Simulation summary

At the r2SCAN level, Ga2SbP (I-42d) (remark: signs depend on the cell's orientation) shows a second-harmonic coefficient (d14) of -105 pm/V.